Calculated properties

bare molybdenum(110), MoCl5 adsorbed on a full inhibitor layer of 1-hexene (bound by BuCHCH2 → BuCHCH2*; 3.3 per nm²), less one molecule per cell,, surface cell area 1.54 nm²
functional: transition-state theory on rev-vdW-DF2//r2SCAN+rVV10
remark: not checked against measurements; the inhibitors move aside, over an unknown barrier; with estimated vibrations
Arrhenius activation energy of molecular desorption (400 °C): 5.84 eV
log10 of the rate constant of molecular desorption in s⁻¹ (250 °C): -38.2
log10 of the rate constant of molecular desorption in s⁻¹ (400 °C): -25.6
log10 of the rate constant of molecular desorption in s⁻¹ (550 °C): -17.7

amorphous SiO2 with 4.1 Si-CH3 per nm², (1-ethyl-1,4-cyclohexadiene)(ethylbenzene)ruthenium adsorbed, 1.45 nm² cell
functional: transition-state theory on optB88-vdW//r2SCAN+rVV10
remark: not checked against measurements; one patch of a glass that a learned potential made; the slab may have a lower form
Arrhenius activation energy of molecular desorption (250 °C): 0.89 eV
log10 of the rate constant of molecular desorption in s⁻¹ (150 °C): 7.7
log10 of the rate constant of molecular desorption in s⁻¹ (250 °C): 9.7
log10 of the rate constant of molecular desorption in s⁻¹ (350 °C): 11.1
log10 of the rate constant of molecular desorption in s⁻¹ (450 °C): 12.1

hydroxylated monoclinic HfO2(-111), with 2.3 terminal OH and 2.3 bridging OH per nm², MoF6 adsorbed, 1.31 nm² cell
functional: transition-state theory on optB88-vdW//r2SCAN+rVV10
remark: not checked against measurements; includes a rearrangement of the surface; the adsorbed molecule has a nearly broken bond; the reference surface relaxed to a lower form
Arrhenius activation energy of molecular desorption (250 °C): 2.10 eV
log10 of the rate constant of molecular desorption in s⁻¹ (150 °C): -6.2
log10 of the rate constant of molecular desorption in s⁻¹ (250 °C): -1.4
log10 of the rate constant of molecular desorption in s⁻¹ (350 °C): 1.8
log10 of the rate constant of molecular desorption in s⁻¹ (450 °C): 4.1

bare ruthenium(0001), tricarbonyl(trimethylenemethane)ruthenium adsorbed on a full inhibitor layer of (3-aminopropyl)triethoxysilane (bound by APTES → SiC9H22NO3* + ½ H2; 1.3 per nm²), less one molecule per cell,, surface cell area 1.57 nm²
functional: transition-state theory on rev-vdW-DF2//r2SCAN+rVV10
remark: not checked against measurements; with estimated vibrations
Arrhenius activation energy of molecular desorption (250 °C): 0.86 eV
log10 of the rate constant of molecular desorption in s⁻¹ (150 °C): 7.9
log10 of the rate constant of molecular desorption in s⁻¹ (250 °C): 9.9
log10 of the rate constant of molecular desorption in s⁻¹ (350 °C): 11.2

pristine TiN(100), Mo(CO)6 adsorbed on a full inhibitor layer of trichloro(propyl)silane (bound by Si(nPr)Cl3 → SiC3H7Cl2* + Cl*; 1.7 per nm²), less one molecule per cell,, surface cell area 1.78 nm²
functional: transition-state theory on optB88-vdW//r2SCAN+rVV10
remark: not checked against measurements; its electronic state is in doubt; with estimated vibrations
Arrhenius activation energy of molecular desorption (250 °C): 1.35 eV
log10 of the rate constant of molecular desorption in s⁻¹ (150 °C): 2.8
log10 of the rate constant of molecular desorption in s⁻¹ (250 °C): 5.9
log10 of the rate constant of molecular desorption in s⁻¹ (350 °C): 8.0

bare Cu(111), tricarbonyl(trimethylenemethane)ruthenium adsorbed on a full inhibitor layer of (dimethylamino)dimethyl(octyl)silane (bound by SiMe2(nOct)(NMe2) → SiC12H28N* + ½ H2; 1.3 per nm²), less one molecule per cell,, 1.48 nm² cell
functional: transition-state theory on rev-vdW-DF2//r2SCAN+rVV10
remark: not checked against measurements; with estimated vibrations
Arrhenius activation energy of molecular desorption (250 °C): 0.63 eV
log10 of the rate constant of molecular desorption in s⁻¹ (150 °C): 10.5
log10 of the rate constant of molecular desorption in s⁻¹ (250 °C): 12.0
log10 of the rate constant of molecular desorption in s⁻¹ (350 °C): 12.9

amorphous Si3N4 with 4.3×10¹⁴ cm⁻² NH2 and 4.3×10¹⁴ cm⁻² NH, tris(methylcyclopentadienyl)yttrium adsorbed, surface cell area 1.16 nm²
functional: transition-state theory on ωB97M-V//r2SCAN+rVV10
remark: not checked against measurements; one patch of a glass that a learned potential made; the reference surface relaxed to a lower form; the slab has a lower form
Arrhenius activation energy of molecular desorption (250 °C): 1.52 eV
log10 of the rate constant of molecular desorption in s⁻¹ (150 °C): 1.3
log10 of the rate constant of molecular desorption in s⁻¹ (250 °C): 4.8
log10 of the rate constant of molecular desorption in s⁻¹ (350 °C): 7.1
log10 of the rate constant of molecular desorption in s⁻¹ (450 °C): 8.8

bare cubic-phase TaN(100) with a distortion, MoO2Cl2 adsorbed on a full inhibitor layer of bis(dimethylamino)dimethylsilane (bound by SiMe2(NMe2)2 → SiC4H12N* + C2H6N*; 1.3 per nm²), less one molecule per cell,, surface cell area 1.54 nm²
functional: transition-state theory on optB88-vdW//r2SCAN+rVV10
remark: not checked against measurements; its electronic state is in doubt; the ideal slab's distortion is peculiar to this cell; with estimated vibrations
Arrhenius activation energy of molecular desorption (400 °C): 6.10 eV
log10 of the rate constant of molecular desorption in s⁻¹ (250 °C): -39.0
log10 of the rate constant of molecular desorption in s⁻¹ (400 °C): -25.9
log10 of the rate constant of molecular desorption in s⁻¹ (550 °C): -17.6

bare W(110), WOCl4 adsorbed on a full inhibitor layer of aniline (bound by aniline → C6H6N* + ½ H2; 2.7 per nm²), 1.48 nm² cell
functional: transition-state theory on r2SCAN+rVV10
remark: not checked against measurements; each molecule is taken to wait as the bound ion; the adsorbed precursor is ionized, so this holds only at about one per cell; with estimated vibrations
Arrhenius activation energy of molecular desorption (400 °C): 1.86 eV
log10 of the prefactor of molecular desorption in s⁻¹ (400 °C): 16.7
log10 of the rate constant of molecular desorption in s⁻¹ (250 °C): -1.3
log10 of the rate constant of molecular desorption in s⁻¹ (400 °C): 2.8
log10 of the rate constant of molecular desorption in s⁻¹ (550 °C): 5.3

amorphous MoO3 with 4.1 OH per nm² (a model of molybdenum's native oxide), H2O adsorbed on a full inhibitor layer of bis(dimethylamino)dimethylsilane (bound by SiMe2(NMe2)2 + H* → SiC4H12N* + C2H7N; 2.0 per nm²), 1.46 nm² cell
functional: transition-state theory on rev-vdW-DF2//r2SCAN+rVV10
remark: r2SCAN+rVV10 missed its lab check on layers' densities and losses; one patch of a glass that a learned potential made
Arrhenius activation energy of molecular desorption (250 °C): 0.63 eV
log10 of the rate constant of molecular desorption in s⁻¹ (150 °C): 9.0
log10 of the rate constant of molecular desorption in s⁻¹ (250 °C): 10.5
log10 of the rate constant of molecular desorption in s⁻¹ (350 °C): 11.4
log10 of the rate constant of molecular desorption in s⁻¹ (450 °C): 12.1

model native oxide of W: a-WO3, 4.1 OH nm⁻², H2O adsorbed on a full inhibitor layer of 3-hexyne (bound by hexyne + H* → C6H11*; 2.7 per nm²), surface cell area 1.46 nm²
functional: transition-state theory on rev-vdW-DF2//r2SCAN+rVV10
remark: r2SCAN+rVV10 missed its lab check on layers' densities and losses; one patch of a glass that a learned potential made
Arrhenius activation energy of molecular desorption (250 °C): 0.29 eV
log10 of the rate constant of molecular desorption in s⁻¹ (150 °C): 12.0
log10 of the rate constant of molecular desorption in s⁻¹ (250 °C): 12.7

bare iridium(111), MoO2Cl2 adsorbed on a full inhibitor layer of (dimethylamino)trimethylsilane (bound by SiMe3(NMe2) → SiC5H14N* + ½ H2; 1.9 per nm²), surface cell area 1.59 nm²
functional: transition-state theory on optB88-vdW//r2SCAN+rVV10
remark: not checked against measurements; with estimated vibrations
Arrhenius activation energy of molecular desorption (400 °C): 0.72 eV
log10 of the rate constant of molecular desorption in s⁻¹ (250 °C): 10.9
log10 of the rate constant of molecular desorption in s⁻¹ (400 °C): 12.5

(2×1)-reconstructed Si(100) with each dimer capped by one OH and one H (OH groups all on the same side of the row), MoCl5 adsorbed, surface cell area 1.18 nm²
functional: transition-state theory on HSE06-D3(BJ)//r2SCAN+rVV10
remark: not checked against measurements; a lower, reacted state exists; includes a surface proton's move
Arrhenius activation energy of molecular desorption (250 °C): 1.78 eV
log10 of the rate constant of molecular desorption in s⁻¹ (150 °C): -2.0
log10 of the rate constant of molecular desorption in s⁻¹ (250 °C): 2.1
log10 of the rate constant of molecular desorption in s⁻¹ (350 °C): 4.8
log10 of the rate constant of molecular desorption in s⁻¹ (450 °C): 6.8

wurtzite CoO(0001) with 5.7 bridging OH per nm² (a model of cobalt's native oxide), HfCl4 adsorbed on a full inhibitor layer of butylphosphonic acid (bound by BuPO3H2 → PC4H10O3* + H*; 2.8 per nm²), 1.40 nm² cell
functional: transition-state theory on HSE06-D3(BJ)//r2SCAN+rVV10
remark: not checked against measurements; it binds more strongly between the inhibitors; with estimated vibrations
Arrhenius activation energy of molecular desorption (250 °C): 1.62 eV
log10 of the rate constant of molecular desorption in s⁻¹ (150 °C): -0.8
log10 of the rate constant of molecular desorption in s⁻¹ (250 °C): 2.9
log10 of the rate constant of molecular desorption in s⁻¹ (350 °C): 5.3

amorphous Al2O3 with 7.2×10¹⁴ OH/cm², MoCl5 adsorbed on a full inhibitor layer of phenylphosphonic acid (bound by PhPO3H2 + OH* → PC6H6O3* + H2O; 3.6 per nm²), surface cell area 1.11 nm²
functional: transition-state theory on HSE06-D3(BJ)//r2SCAN+rVV10
remark: not checked against measurements; one patch of a glass that a learned potential made; the slab has a lower form; with estimated vibrations
Arrhenius activation energy of molecular desorption (400 °C): 0.96 eV
log10 of the rate constant of molecular desorption in s⁻¹ (250 °C): 7.3
log10 of the rate constant of molecular desorption in s⁻¹ (400 °C): 9.4
log10 of the rate constant of molecular desorption in s⁻¹ (550 °C): 10.7

pristine TiC(100), RuO4 adsorbed, surface cell area 1.21 nm²
functional: transition-state theory on optB88-vdW//r2SCAN+rVV10
remark: not checked against measurements; a structure isn't fully relaxed
Arrhenius activation energy of molecular desorption (250 °C): 4.05 eV
log10 of the rate constant of molecular desorption in s⁻¹ (150 °C): -29.8
log10 of the rate constant of molecular desorption in s⁻¹ (250 °C): -20.5
log10 of the rate constant of molecular desorption in s⁻¹ (350 °C): -14.3
log10 of the rate constant of molecular desorption in s⁻¹ (450 °C): -9.8